{"compound": "CoNiTaTi", "space_group": "F-43m, cubic", "method": "PBEsol", "density of states within about 0.2 eV of the Fermi energy [states/eV per atom]": 1.234, "mean carrier speed at the Fermi energy [10⁵ m/s]": 2.917, "DOS spin polarization near EF [%]": 9.29, "arithmetic mean of the Voigt and Reuss shear moduli [GPa]": 11.95, "E_VRH [GPa]": 35.17, "C11 [GPa]": 204.0}
{"compound": "AgCoCuRu", "space_group": "Pmm2, orthorhombic", "method": "rMS-RPBEl", "remark": "doubtful: it includes the strain energy of another functional's geometry", "heat of formation [eV atom⁻¹]": 0.39}
{"compound": "ScGe2 (scandium digermanide)", "space_group": "Cmcm, orthorhombic", "system": "[100], [001] shear strain component = +1.12%", "method": "v2-sregTM", "density of states within about 0.2 eV of the Fermi energy [states/eV per atom]": 0.394}
{"compound": "Al6AuNiPt2", "space_group": "P3m1, trigonal", "method": "EAM (force field)", "remark": "without LO-TO splitting", "highest Γ-point phonon frequency [cm^-1]": 310}
{"compound": "ordered Hf2Zr0.5Ti0.5N2O3", "space_group": "Cm, monoclinic", "method": "HSE06", "calculated Eg (direct) [eV]": 3.697, "median optical transition energy E_med [eV]": 8.383}
{"compound": "rhombohedral lanthanum aluminate", "method": "PBEsol", "ν (Hill average)": 0.386, "longitudinal sound velocity vl (polycrystalline) [km/s]": 6.295, "isotropic aggregate VS [km/s]": 2.716, "ΘD (elastic) [K]": 412.9}
{"compound": "PbPd4Sc4Sn", "space_group": "P4/mbm, tetragonal", "method": "MACE-MPA-0 (machine-learned potential)", "volume [Å^3/atom]": 19.7}
{"compound": "F6NaRh", "space_group": "R-3, rhombohedral", "method": "HSE06", "largest local magnetic moment (spin contribution) [μ_B]": 1.364}
{"compound": "ordered CrSeCl0.5I0.5", "space_group": "Pmm2, orthorhombic", "method": "rev-vdW-DF2", "heat of formation [eV atom⁻¹]": -0.68}
{"compound": "Cs3Se4Ta", "space_group": "I-42m, tetragonal", "method": "GAM", "volume [Å^3/atom]": 52.9}
{"compound": "CrPt2Al", "space_group": "P4/mmm", "method": "HSE06", "heat of formation [eV atom⁻¹]": -0.85}
{"compound": "La2Zr2O7", "space_group": "C2/m", "method": "MN12-SX", "calculated Eg (direct) [eV]": 5.156}
{"compound": "beta-zirconium monosilicide", "space_group": "Cmcm, orthorhombic", "system": "ε = +2.25% along [100], all other strain components zero", "method": "PET-OMAD-S (machine-learned potential)", "energy relative to the unstrained structure [meV per atom]": 5.348, "uniaxial stress (tension positive) [GPa]": 4.379}
{"compound": "Pt3Si", "space_group": "Pm-3m, cubic", "method": "r²SCAN", "density of states within about 0.2 eV of the Fermi energy [states/eV per atom]": 0.348, "mean carrier speed at the Fermi energy [10⁵ m/s]": 3.425, "arithmetic mean of the Voigt and Reuss shear moduli [GPa]": 67.75, "E_VRH [GPa]": 186.6, "C11 [GPa]": 331.5, "C12 [GPa]": 214.1}
{"compound": "chalcopyrite CdSnP2", "space_group": "I-42d", "system": "-2% biaxial strain in the (100) plane", "method": "HSE06", "conduction-band effective mass [m_0]": 0.09, "experiment": "unstrained CdSnP2 (I-42d): electron mass = 0.035 m_e (density-of-states)"}
{"compound": "W2Ru5Pt", "space_group": "Amm2", "method": "PET-OMat-S (machine-learned potential)", "remark": "without LO-TO splitting", "highest Γ-point phonon frequency [cm^-1]": 247}
{"compound": "GdHgAsO", "space_group": "P4/nmm", "method": "PBEsol", "largest local magnetic moment (spin contribution) [μ_B]": 6.757}
{"compound": "Al3Co2Nb", "space_group": "P4/mmm, tetragonal", "method": "HSE06", "density of states within about 0.2 eV of the Fermi energy [states/eV per atom]": 0.242}
{"compound": "Cr2NiO6Sn", "space_group": "R3, rhombohedral", "method": "rigid-ion Morse (force field)", "remark": "without LO-TO splitting", "highest Γ-point phonon frequency [cm^-1]": 805}
{"compound": "ZrSe3", "space_group": "P21/m", "system": "+0.8% uniaxial strain along [001]", "method": "rev-vdW-DF2", "energy relative to the unstrained structure [meV per atom]": 0.155, "uniaxial stress (tension positive) [GPa]": 0.320}
{"compound": "Cr2C", "space_group": "Fddd", "system": "-1.5% biaxial strain in the (001) plane", "method": "PBEsol", "volume [Å^3/atom]": 8.5}
{"compound": "BaTa4S6", "space_group": "P4/mmm", "method": "HSE06", "density of states within about 0.4 eV of the Fermi energy [states/eV per atom]": 0.189}
{"compound": "C8Nb3Si5", "space_group": "P3m1, trigonal", "method": "PET-OMAD-S (machine-learned potential)", "heat of formation [eV atom⁻¹]": 0.04}
{"compound": "Ag2LiSe4Ta", "space_group": "C2, monoclinic", "method": "r²SCAN", "ρ [g cm⁻³]": 5.510, "mean NN distance [Å]": 2.483, "lattice parameter a [Å]": 11.65, "lattice constant b [Å]": 12.12, "c [Å]": 7.986, "conventional unit cell angle β [deg]": 129.8}